{"compound": "bare TiN(100)", "system": "reaction [C6H6N]* + Mo(PhEt)2 → [C6H6N]Mo(PhEt)* + PhEt (Mo(PhEt)2 = bis(ethylbenzene)molybdenum) at a full inhibitor layer of aniline (bound by aniline → C6H6N* + ½ H2; 4.5 per nm²), less one molecule per cell,, 1.78 nm² cell, gas at 10 Pa", "method": "transition-state theory on optB88-vdW//r²SCAN+rVV10", "remark": "not checked against measurements; a structure isn't fully relaxed; no saddle was found; the products lie above the transition state; with estimated vibrations", "log10 of the fraction of impinging molecules that react at 250 °C": -13.0}
{"compound": "beta-Si3N4 (0001) with 6.0 OH and 6.0 NH groups per nm²", "system": "reaction O-H* + MoCl5 → O-MoCl4* + HCl, supercell area 1.50 nm², p_gas = 10 Pa", "method": "transition-state theory on HSE06-D3(BJ)//r²SCAN+rVV10", "remark": "r2SCAN+rVV10 missed its lab check on sticking probabilities; a higher saddle may lie on the way; the slab has a lower form", "log10 of the fraction of impinging molecules that react at 250 °C": -4.6}
{"compound": "Co (0001), bare", "system": "reaction [C5H14NSi]* + MoO2Cl2 → Cl* + [C5H14NSi]MoO2Cl* at a full inhibitor layer of (dimethylamino)trimethylsilane (bound by SiMe3(NMe2) → SiC5H14N* + ½ H2; 2.0 per nm²), supercell area 1.47 nm², p_gas = 10 Pa", "method": "transition-state theory on rev-vdW-DF2//r²SCAN+rVV10", "remark": "not checked against measurements; an upper limit; with estimated vibrations", "log10 of the fraction of impinging molecules that react at 400 °C": 0.0}
{"compound": "Mo(110) surface covered by half a monolayer of oxygen on triply coordinated sites in a (2×1) pattern", "system": "reaction HfCl4 → HfCl3* + Cl*, supercell area 1.12 nm², p_gas = 10 Pa", "method": "transition-state theory on rev-vdW-DF2//r²SCAN+rVV10", "remark": "this method missed its lab check on sticking probabilities; an upper limit; no saddle was found", "log10 of the fraction of impinging molecules that react at 250 °C": 0.0}
{"compound": "Cu2O(100) with a bridging OH density of 5.6 nm⁻², as a model of the native oxide on Cu", "system": "reaction O-H* + MoCl5 → O-MoCl4* + HCl at a full inhibitor layer of butylphosphonic acid (bound by BuPO3H2 + OH* → PC4H10O3* + H2O; 5.6 per nm²), less one molecule per cell,, supercell area 1.43 nm², p_gas = 10 Pa", "method": "transition-state theory on HSE06-D3(BJ)//r²SCAN+rVV10", "remark": "not checked against measurements; a higher saddle may lie on the way; a surface atom is drawn up, over an unknown barrier; an unconfirmed saddle; the reference layer relaxed to a lower form; with estimated vibrations", "log10 of the fraction of impinging molecules that react at 400 °C": -6.9}
{"compound": "gas-phase abstraction Ir(MeCp)(cod) + OH → Ir(cyclo[C(CH2)CHCHCHCH])(cod) + H2O", "system": "cod: 1,5-cyclooctadiene", "method": "transition-state theory with Eckart tunneling on ωB97M-V//ωB97X-D3(BJ)", "remark": "not checked against measurements; overstated, as the saddle lies below the reactants", "log10 of the per-collision reaction probability at 100 °C in the high-pressure limit": -2.9, "log10 of the per-collision reaction probability at 200 °C in the high-pressure limit": -3.3, "log10 of the per-collision reaction probability at 300 °C in the high-pressure limit": -3.5, "log10 of the per-collision reaction probability at 400 °C in the high-pressure limit": -3.6}
{"compound": "the gas-phase reaction MoOF4 + Si(NH2)4 → Mo(NHSi(NH2)3)(OH)F4", "system": "second reactant: a molecular model of an amino group; surface modeled: silicon nitride", "method": "transition-state theory with Eckart tunneling on ωB97M-V//ωB97X-D3(BJ)", "remark": "not checked against measurements; another of the model's groups binds in the highest saddle, which may lie too low; part of the path wasn't followed, so the barrier may be higher", "log10 of the per-collision reaction probability at 100 °C in the high-pressure limit": -19.2, "log10 of the per-collision reaction probability at 200 °C in the high-pressure limit": -16.6, "log10 of the per-collision reaction probability at 300 °C in the high-pressure limit": -14.9, "log10 of the per-collision reaction probability at 400 °C in the high-pressure limit": -13.7}
{"compound": "gas-phase ligand exchange Pt(acac)2 + BH3 → PtH(acac) + BH2OC(CH3)(CHC(CH3)(O))", "system": "acac: acetylacetonate", "method": "transition-state theory with Eckart tunneling on ωB97M-V//ωB97X-D3(BJ)", "remark": "not checked against measurements; the pair may be trapped as a complex", "log10 of the per-collision reaction probability at 100 °C in the high-pressure limit": -8.2, "log10 of the per-collision reaction probability at 200 °C in the high-pressure limit": -7.4, "log10 of the per-collision reaction probability at 300 °C in the high-pressure limit": -6.8, "log10 of the per-collision reaction probability at 400 °C in the high-pressure limit": -6.4}
{"compound": "gas-phase formation of Hf(HCOO)Cl3 and HCl from HfCl4 and HCOOH by protonolysis", "method": "transition-state theory with Eckart tunneling on ωB97M-V//ωB97X-D3(BJ)", "remark": "this method missed its lab check on rates", "log10 of the per-collision reaction probability at 100 °C in the high-pressure limit": -5.4, "log10 of the per-collision reaction probability at 200 °C in the high-pressure limit": -5.2, "log10 of the per-collision reaction probability at 300 °C in the high-pressure limit": -5.0, "log10 of the per-collision reaction probability at 400 °C in the high-pressure limit": -4.9}
{"compound": "a-Ta2O5 with a surface OH coverage of 4.7 per nm²", "system": "reaction O-H* + Mo(NtBu)2(NMe2)2 → O-Mo(NtBu)2(NMe2)* + HNMe2 (Mo(NtBu)2(NMe2)2 = bis(tert-butylimido)bis(dimethylamido)molybdenum), supercell area 1.27 nm², p_gas = 10 Pa", "method": "transition-state theory on ωB97M-V//r²SCAN+rVV10", "remark": "r2SCAN+rVV10 missed its lab check on sticking probabilities; a lower, reacted state exists; an upper limit; no saddle was found; one patch of a glass that a learned potential made; the slab has a lower form", "log10 of the fraction of impinging molecules that react at 250 °C": 0.0}
{"compound": "gas-phase addition Ta((CH3)3CN)(N(CH3)2)3 + H2 → TaH((CH3)3CNH)(N(CH3)2)3", "method": "transition-state theory with Eckart tunneling on ωB97M-V//ωB97X-D3(BJ)", "remark": "not checked against measurements; may be far slower at low pressure", "log10 of the per-collision reaction probability at 100 °C in the high-pressure limit": -18.7, "log10 of the per-collision reaction probability at 200 °C in the high-pressure limit": -15.5, "log10 of the per-collision reaction probability at 300 °C in the high-pressure limit": -13.4, "log10 of the per-collision reaction probability at 400 °C in the high-pressure limit": -11.9}
{"compound": "gas-phase protolysis Ir(acac)(cod) + HCl → Ir(cod)Cl + Hacac", "system": "Hacac: acetylacetone (enol), acac: acetylacetonate, cod: 1,5-cyclooctadiene", "method": "transition-state theory with Eckart tunneling on ωB97M-V//ωB97X-D3(BJ)", "remark": "this method missed its lab check on rates", "log10 of the per-collision reaction probability at 100 °C in the high-pressure limit": -8.9, "log10 of the per-collision reaction probability at 200 °C in the high-pressure limit": -7.9, "log10 of the per-collision reaction probability at 300 °C in the high-pressure limit": -7.2, "log10 of the per-collision reaction probability at 400 °C in the high-pressure limit": -6.7}
{"compound": "gas-phase reaction Hf(CH3)2Cp2 + cyclo[OSiH2OSiH2OSiH2OSiH2] → Hf(OSiH2OSiH2OSiH2OSiH2CH3)(CH3)Cp2", "system": "second reactant: a molecular model of a siloxane ring of four Si; surface modeled: silica", "method": "transition-state theory with Eckart tunneling on ωB97M-V//ωB97X-D3(BJ)", "remark": "not checked against measurements", "log10 of the per-collision reaction probability at 100 °C in the high-pressure limit": -18.5, "log10 of the per-collision reaction probability at 200 °C in the high-pressure limit": -16.4, "log10 of the per-collision reaction probability at 300 °C in the high-pressure limit": -15.1, "log10 of the per-collision reaction probability at 400 °C in the high-pressure limit": -14.1}
{"compound": "Ru (0001), bare", "system": "reaction RuO4 → RuO3* + O* at a full inhibitor layer of 2,2,6,6-tetramethyl-3,5-heptanedione (enol) (bound by Hthd → C11H19O2* + ½ H2; 1.9 per nm²), supercell area 1.57 nm², p_gas = 10 Pa", "method": "transition-state theory on optB88-vdW//r²SCAN+rVV10", "remark": "not checked against measurements; from a constrained structure, not a true saddle; the inhibitors move aside, over an unknown barrier; the top may be a constrained point on the way into the layer; with estimated vibrations", "log10 of the fraction of impinging molecules that react at 250 °C": 0.0}
{"compound": "Al(CH3)2 + H2O abstraction channel of the gas-phase AlH(CH3)2 + OH reaction", "method": "transition-state theory with Eckart tunneling on ωB97M-V//ωB97X-D3(BJ)", "remark": "in ωB97M-V at 300 °C it's limited by collisions, so only an upper bound; overstated, as the saddle lies below the reactants", "log10 of the per-collision reaction probability at 100 °C in the high-pressure limit": 0.0, "log10 of the per-collision reaction probability at 200 °C in the high-pressure limit": 0.0, "log10 of the per-collision reaction probability at 300 °C in the high-pressure limit": 0.0, "log10 of the per-collision reaction probability at 400 °C in the high-pressure limit": 0.0}
{"compound": "a-HfO2 with a surface OH coverage of 6.7 per nm²", "system": "reaction O-H* + ZrCp(NMe2)3 → O-Zr(C5H5)(NMe2)2* + HNMe2 (ZrCp(NMe2)3 = (cyclopentadienyl)tris(dimethylamido)zirconium), supercell area 1.19 nm², p_gas = 10 Pa", "method": "transition-state theory on r²SCAN+rVV10", "remark": "this method missed its lab check on sticking probabilities; an upper limit; no saddle was found; one patch of a glass that a learned potential made", "log10 of the fraction of impinging molecules that react at 250 °C": 0.0}
{"compound": "gas-phase abstraction Mo(PhEt)2 + H → Mo(cyclo[C(CH2CH2)CHCHCHCHCH])(PhEt) + H2", "system": "PhEt: ethylbenzene", "method": "transition-state theory with Eckart tunneling on ωB97M-V//ωB97X-D3(BJ)", "remark": "not checked against measurements", "log10 of the per-collision reaction probability at 100 °C in the high-pressure limit": -7.9, "log10 of the per-collision reaction probability at 200 °C in the high-pressure limit": -6.8, "log10 of the per-collision reaction probability at 300 °C in the high-pressure limit": -5.9, "log10 of the per-collision reaction probability at 400 °C in the high-pressure limit": -5.3}
{"compound": "ligand redistribution Pt(CH2CHCH2)2(g) + SiH2Cl2(g) → Pt(CH2CHCH2)Cl(g) + SiH2ClCH2CHCH2(g)", "method": "transition-state theory with Eckart tunneling on ωB97M-V//ωB97X-D3(BJ)", "remark": "not checked against measurements", "log10 of the per-collision reaction probability at 100 °C in the high-pressure limit": -17.1, "log10 of the per-collision reaction probability at 200 °C in the high-pressure limit": -14.7, "log10 of the per-collision reaction probability at 300 °C in the high-pressure limit": -13.2, "log10 of the per-collision reaction probability at 400 °C in the high-pressure limit": -12.1}
{"compound": "gas-phase reaction Hf(CH3O)3Cp + cyclo[NHSiH2NHSiH2] → Hf(cyclo[NSiH2NHSiH2])(CH3O)2Cp + CH3OH", "system": "second reactant: a molecular model of a silazane ring of two Si; surface modeled: silicon nitride", "method": "transition-state theory with Eckart tunneling on ωB97M-V//ωB97X-D3(BJ)", "remark": "not checked against measurements; a structure keeps a stray imaginary mode", "log10 of the per-collision reaction probability at 100 °C in the high-pressure limit": -12.3, "log10 of the per-collision reaction probability at 200 °C in the high-pressure limit": -11.1, "log10 of the per-collision reaction probability at 300 °C in the high-pressure limit": -10.4, "log10 of the per-collision reaction probability at 400 °C in the high-pressure limit": -9.8}
{"compound": "gas-phase formation of Al(C2H5)2Cl and C2H6 from Al(C2H5)3 and HCl by protonolysis", "method": "transition-state theory with Eckart tunneling on ωB97M-V//ωB97X-D3(BJ)", "remark": "this method missed its lab check on rates; overstated, as the saddle lies below the reactants", "log10 of the per-collision reaction probability at 100 °C in the high-pressure limit": -3.3, "log10 of the per-collision reaction probability at 200 °C in the high-pressure limit": -3.4, "log10 of the per-collision reaction probability at 300 °C in the high-pressure limit": -3.5, "log10 of the per-collision reaction probability at 400 °C in the high-pressure limit": -3.5}
{"compound": "W (110), bare", "system": "reaction Mo(PhEt)2 → C16H19Mo* + H* (by C-H scission; Mo(PhEt)2 = bis(ethylbenzene)molybdenum) at a full inhibitor layer of 3-hexyne (bound by hexyne → C6H9* + ½ H2; 3.4 per nm²), supercell area 1.48 nm², p_gas = 10 Pa", "method": "transition-state theory on optB88-vdW//r²SCAN+rVV10", "remark": "not checked against measurements; a structure isn't fully relaxed; with estimated vibrations", "log10 of the fraction of impinging molecules that react at 250 °C": -14.8}
{"compound": "gas-phase insertion reaction of SiH2 with SiCl(CH3)3 giving CH3Si(CH3)2SiH2Cl", "method": "transition-state theory with Eckart tunneling on ωB97M-V//ωB97X-D3(BJ)", "remark": "this method missed its lab check on rates; overstated, as the saddle lies below the reactants; may be far slower at low pressure", "log10 of the per-collision reaction probability at 100 °C in the high-pressure limit": -4.6, "log10 of the per-collision reaction probability at 200 °C in the high-pressure limit": -4.7, "log10 of the per-collision reaction probability at 300 °C in the high-pressure limit": -4.7, "log10 of the per-collision reaction probability at 400 °C in the high-pressure limit": -4.7}
{"compound": "gas-phase oxidative addition MoCp2 + SiH2Cl2 → Mo(SiH2Cl)Cp2Cl", "method": "transition-state theory with Eckart tunneling on ωB97M-V//ωB97X-D3(BJ)", "remark": "this method missed its lab check on rates; needs a change of spin, so may be far slower; overstated, as the saddle lies below the reactants; may be far slower at low pressure", "triplet-channel log_10(reaction probability per collision) at 100 °C and p → ∞": -6.2, "triplet-channel log_10(reaction probability per collision) at 200 °C and p → ∞": -6.1, "triplet-channel log_10(reaction probability per collision) at 300 °C and p → ∞": -6.0, "triplet-channel log_10(reaction probability per collision) at 400 °C and p → ∞": -5.9}
{"compound": "a-TiO2 with a surface OH coverage of 4.1 per nm²", "system": "reaction [C2H5O]* + MoO2Cl2 → Cl* + [C2H5O]MoO2Cl at a full inhibitor layer of ethanol (bound by EtOH + OH* → C2H5O* + H2O; 4.1 per nm²), supercell area 1.46 nm², p_gas = 10 Pa", "method": "transition-state theory on optB88-vdW//r²SCAN+rVV10", "remark": "not checked against measurements; no saddle was found; one patch of a glass that a learned potential made; the products lie above the transition state; with estimated vibrations", "log10 of the fraction of impinging molecules that react at 400 °C": -0.1}